Calculated properties

MACE-MPA-0 (machine-learned potential) run on Fe9 Pd2 Pt1 in P4/mmm, -1% biaxial strain in the (001) plane finished: strain energy per atom = 0.602 meV atom⁻¹, mean in-plane stress (negative in compression) = -0.845 GPa
PBE run on Al3 As5 Ga3 Sb1 in Cm, +2% biaxial strain in the (001) plane, other dimensions held finished: strain energy per atom = 8.903 meV atom⁻¹, mean in-plane stress (negative in compression) = 2.784 GPa
MACE-MPA-0 (machine-learned potential) run on Mn3Co3Ga2 in R-3m, +2.4% biaxial strain in the (0001) plane, other dimensions held finished: strain energy per atom = 14.53 meV atom⁻¹, mean in-plane stress (negative in compression) = 7.386 GPa
SevenNet-0 (machine-learned potential) run on C6 Mo2 Ta3 V1 in Pm, -1.5% biaxial strain in the (100) plane finished: strain energy per atom = 4.388 meV atom⁻¹, mean in-plane stress (negative in compression) = -4.355 GPa
PET-OMat-S (machine-learned potential) run on Na2FeO4 in Cmcm, -1.6% biaxial strain in the (001) plane finished: strain energy per atom = 1.615 meV atom⁻¹, mean in-plane stress (negative in compression) = -1.119 GPa
PBE run on PbSb2O6-type SrSb2O6 in P-31m, +1.5% biaxial strain in the (0001) plane finished: strain energy per atom = 5.279 meV atom⁻¹, mean in-plane stress (negative in compression) = 3.867 GPa
EAM (force field) run on FePtNi6 in P4/mmm, -1.5% uniaxial strain along [001] finished: strain energy per atom = 0.640 meV atom⁻¹, uniaxial stress (tension positive) = -1.172 GPa
PET-MAD-S 1.6 (machine-learned potential) run on Al1 Ga1 N2 in P3m1, -2% biaxial strain in the (11-20) plane finished: strain energy per atom = 11.01 meV atom⁻¹, mean in-plane stress (negative in compression) = -8.141 GPa
AM05 run on HfO2 in P42/nmc, +2.4% uniaxial strain along [001], other dimensions held finished: strain energy per atom = 5.745 meV atom⁻¹, uniaxial stress (tension positive) = 6.598 GPa
PBEsol run on WO3 in Pm-3m, -1% biaxial strain in the (001) plane finished: strain energy per atom = 6.311 meV atom⁻¹, mean in-plane stress (negative in compression) = -7.248 GPa
PET-OMat-S (machine-learned potential) run on Zn6S5Se in P-4m2, +4.5% uniaxial strain along [110], other dimensions held finished: strain energy per atom = 12.10 meV atom⁻¹, uniaxial stress (tension positive) = 4.048 GPa
PBE run on NaPt3Al in P6/mmm, -2% uniaxial strain along [0001] finished: strain energy per atom = 3.980 meV atom⁻¹, uniaxial stress (tension positive) = -3.903 GPa
PET-OMAD-S+D3(BJ) (machine-learned potential) run on HfTi3O8 in Pmmm, +1.6% uniaxial strain along [010] finished: strain energy per atom = 3.253 meV atom⁻¹, uniaxial stress (tension positive) = 6.067 GPa
MACE-MPA-0 (machine-learned potential) run on TaGaP in P-62m, +0.5% uniaxial strain along [0001] finished: strain energy per atom = 0.215 meV atom⁻¹, uniaxial stress (tension positive) = 0.866 GPa
CHGNet 0.3.0 (machine-learned potential) run on Fe1 Ni1 O4 Zn1 in Imma, +1% biaxial strain in the (100) plane, other dimensions held finished: strain energy per atom = 1.404 meV atom⁻¹, mean in-plane stress (negative in compression) = 2.116 GPa
MACE-MPA-0 (machine-learned potential) run on Ge1 Mn2 Ni4 Zn1 in C2/m, +2.4% uniaxial strain along [001], other dimensions held finished: strain energy per atom = 4.518 meV atom⁻¹, uniaxial stress (tension positive) = 4.883 GPa
rev-vdW-DF2 run on GaAlP2 in P-4m2, +1.5% uniaxial strain along [100] finished: strain energy per atom = 1.871 meV atom⁻¹, uniaxial stress (tension positive) = 1.883 GPa
PET-MAD-S 1.6+D3(BJ) (machine-learned potential) run on Hf1 O4 Ti1 in Pmn2_1, +1.12% shear strain between [001] and [010] finished: strain energy per atom = 0.063 meV atom⁻¹, shear component of the stress tensor = 0.120 GPa
MACE-MPA-0+D3(BJ) (machine-learned potential) run on Al1 B5 N6 in R32, +0.8% uniaxial strain along [11-20] finished: strain energy per atom = 0.997 meV atom⁻¹, uniaxial stress (tension positive) = 4.289 GPa
r2SCAN run on Na2CO3 in C2/m, +1% biaxial strain in the (010) plane finished: strain energy per atom = 0.570 meV atom⁻¹, mean in-plane stress (negative in compression) = 1.020 GPa
EAM (force field) run on FePt2Ni in P4/mmm, +2.4% uniaxial strain along [001], other dimensions held finished: strain energy per atom = 4.903 meV atom⁻¹, uniaxial stress (tension positive) = 5.147 GPa
PET-OMat-S (machine-learned potential) run on K2 Nb1 O6 Ta1 in P4/mmm, -1% biaxial strain in the (001) plane finished: strain energy per atom = 3.664 meV atom⁻¹, mean in-plane stress (negative in compression) = -4.560 GPa
r2SCAN run on Al1 C3 Mo4 in P6_3/mmc, -3% uniaxial strain along [11-20] (remark: doubtful) finished: strain energy per atom = 9.498 meV atom⁻¹
WC run on Cu1 In1 Se2 in P-4m2, +2% biaxial strain in the (001) plane finished: strain energy per atom = 3.363 meV atom⁻¹, mean in-plane stress (negative in compression) = 1.183 GPa